First-principles data

* orthorhombic Ce2CuPtIn in Pmc2_1: PET-OMat-S (machine-learned potential) formation enthalpy -0.66 eV per atom
* trigonal Mg6Pt2Ag (10-11) in P-3m1, thickness t = 10.8 Å: DFT-r2SCAN surface formation energy 0.90 J/m2
* cubic FeRhCoGa (110) in F-43m, thickness t = 8.2 Å: HISS (remark: doubtful: the cells may be in different spin or electronic states, so their differences needn't come from the stated change) work function φ 4.59 eV
* monoclinic V2Pt2S3Se5 in Cm, P_{S} defect (site 2 of 3), 1/6 substitution: PET-OMat-S+D3(BJ) (machine-learned potential) ΔE_sub 0.73 eV
* monoclinic CaBiS2Br in C2/m: DFT-r2SCAN cell parameter a 13.43 Å, unit cell dimension b 4.061 Å, lattice parameter c 10.13 Å
* tetragonal FeIr6Pt in P4/mmm, Co_{Ir} defect (next to 2 Fe, 8 Ir and 2 Pt), 1/24 substitution: r²SCAN+rVV10 DOS within ~0.4 eV of EF 1.014 states/eV per atom, spin polarisation of the electronic states near the Fermi level 11.44 %, total spin magnetic moment of the cell 15.74 μ_B, highest spin moment of any atom 3.216 μ_B
* tetragonal Cu2MnSiS4 in I-42m, neutral Cu_{Si} defect, periodic cell with 32 atoms: PBEsol+DMFT largest persistent d-electron local moment in the paramagnet 4.734 μ_B, largest equal-time local magnetic moment of any d shell 4.764 μ_B
* orthorhombic CoZnSnO4 in Imma, neutral Sn_{Co} defect, supercell size: 28 atoms, reference: pure elements: DFT-r2SCAN E_form 1.79 eV
* K2LiScCl6 in I4/m, (100) surface, 3.4 Å film: DFT-PBEsol electron affinity (EA) 4.16 eV
* rhombohedral Sc2AuAl3 in R-3m, In_{Au} defect, 1/8 substitution: DFT-r2SCAN ΔE_sub 1.37 eV
* tetragonal SrAcFeO4 in I4mm, Sn_{Fe} defect, 1/5 substitution: DFT-r2SCAN cell parameter a 3.952 Å, lattice parameter c 13.01 Å, avg. dopant–NN distance (4 neighbors) 2.012 Å, relative change in mean atomic volume 2.531 %
* tetragonal Co4NiSi5 in P4/m: MS0 DOS within ~0.4 eV of EF 0.432 states/eV per atom, spin polarisation of the electronic states near the Fermi level -31.77 %, highest spin moment of any atom 0.587 μ_B
* rhombohedral KHoS2 in R-3m: DFT-r2SCAN (remark: not the ground state) formation enthalpy -2.25 eV per atom
* LaAgF4 in P4/mmm: DFT-PBEsol (remark: doubtful) directional harmonic mean hole mass ⟨1/mh*⟩⁻¹ 6.562 m0
* Ba2Sr2HfTiS8 in Amm2: DFT-HSE06 (remark: doubtful: the cell and its end members may not have kept one structure) E_mix (ref. BaSrTiS4 and BaSrHfS4, both I4mm) -0.115 meV/atom
* IrRh2In4, (10-11)-cut slab, around 8 Å in thickness, indices relative to the ordered structure's axes: DFT-HSE06 work function φ 3.99 eV
* Mg2Pd in I4/mcm, (101) surface, 4.2 Å film: DFT-r2SCAN surface formation energy 1.03 J/m2
* Ti4CO3 in Pm-3m: GW (G0W0 from PBEsol) calculated bandgap 0.00 eV
* Ti6Al2O, (0001)-cut slab, thickness ≈ 9 Å, indices referred to the ordered cell, Sn substituted for the outermost Ti: DFT-r2SCAN DOS within ~0.2 eV of EF 0.558 states/eV per atom
* trigonal SrRuOsO6 in P312: GW (G0W0 from HSE06) (remark: doubtful) calculated widest DOS gap near the Fermi level EF 1.438 eV, calculated HOMO-LUMO energy gap ΔEHL 1.438 eV
* orthorhombic CsNa2Bi in Pmmn: DFT-PBEsol formation enthalpy -0.39 eV per atom
* hexagonal Mg3Pd (11-20) in P6_3/mmc, thickness t = 9.2 Å: SCAN+rVV10 (remark: doubtful: it includes the strain energy of another functional's geometry) surface formation energy 1.08 J/m2
* tetragonal CrAu3 in I4/mmm, neutral Cr_{Au} defect (site 2 of 3), periodic cell with 32 atoms: DFT-r2SCAN average outward displacement of the defect's nearest neighbors -0.009 Å, largest host-atom relaxation distance 0.102 Å
* tetragonal Ag2Cu3 (101) in P4/mmm, thickness t = 8.3 Å: WC (remark: doubtful: it includes the strain energy of another functional's geometry) surface formation energy 1.62 J/m2
* Y3MoC3 in Cmcm: DFT-HSE06 incompressibility 122 GPa
* tetragonal Ta2Pt (101) in I4/mmm, thickness t = 13.7 Å: DFT-r2SCAN DOS within ~0.2 eV of EF 0.743 states/eV per atom
* Pd2AuZn, (110)-cut slab, ca. 9 Å thick: DFT (LDA) work function φ 5.16 eV
* monoclinic Sb5Se5S2 (100) in C2/m, thickness t = 6.6 Å: DFT-PBEsol work function φ 4.98 eV
* MgBi2 in C2/m, neutral Bi-on-Mg antisite, 36-atom cell, Bi-rich: DFT-PBEsol (remark: doubtful) E_form 0.42 eV
* tetragonal germanium monophosphide, neutral P_{Ge} defect, periodic cell with 32 atoms: DFT-PBEsol DOS within ~0.4 eV of EF 0.243 states/eV per atom
* cubic BaSrPdAg in F-43m, neutral V_{Ag} defect, supercell size: 32 atoms, reference: pure elements: SOGGA E_form 0.24 eV
* orthorhombic UScS3 in Cmcm, Y_{Sc} defect, 1/6 substitution: HISS total spin magnetic moment of the cell 17.31 μ_B, highest spin moment of any atom 2.451 μ_B